{"compound": "(101̄0) hexagonal CdZn₂Se₃ surface", "space_group": "P6₃mc", "system": "7.1 Å film", "method": "GGA-PBE", "electron affinity [eV]": 3.98}